DFT results

FeRh4ZnSn2 [P4/mmm] | hybrid DFT (HSE06) | net magnetic moment: 0.54 μB per atom
PdNi4, (110)-oriented film, about 8 Å thick ({210} on the underlying cubic axes), with Co for the outermost Ni | HSEsol | net magnetic moment: 0.99 μB per atom
(110) MnNi2Zn surface [Fm-3m], 4.0 Å film | PBEsol+SOC | net magnetic moment: 1.19 μB per atom
PdFe4Ni2 [P-1] | DFT (r2SCAN) | net magnetic moment: 1.92 μB per atom
MnNi5, (10-10)-oriented film, about 7 Å thick ({11-20} on the underlying hexagonal axes) | BLYP | net magnetic moment: 1.07 μB per atom
MnPd2O6 [P-31m] | rVV10 | net magnetic moment: 0.33 μB per atom
Cs2NaTiBr6 [Fm-3m], (110) surface, 7.7 Å film | DFT (PBEsol) | net magnetic moment: 0.10 μB per atom
(0001) ScVO3 surface [R-3], 9.3 Å film | hybrid DFT (HSE06) | net magnetic moment: 0.40 μB per atom
(11-20) Co3Pd2Ni3 surface [R3m], 6.4 Å film | DFT (PBEsol) | net magnetic moment: 1.03 μB per atom
(110) TaRuFeAl surface [F-43m], 4.2 Å film | PBEsol+SOC | net magnetic moment: 0.23 μB per atom
(11-20) RuCo3 surface [P-6m2], 3.8 Å film | DFT (r2SCAN) | net magnetic moment: 1.66 μB per atom
DyPd2Sn [Fm-3m] | hybrid DFT (HSE06) | net magnetic moment: 1.29 μB per atom
Ru2Co3 [C2/m] | DFT (r2SCAN) | net magnetic moment: 1.51 μB per atom
KMnF4 [P21/c] | PBEsol+U | net magnetic moment: 0.67 μB per atom
(100) CoAg3Cu2 surface [C2/m], 12.3 Å film | HSE12 | net magnetic moment: 0.32 μB per atom
(100) MgFe4Sn6 surface [I-42m], 9.8 Å film | hybrid DFT (HSE06) | net magnetic moment: 0.97 μB per atom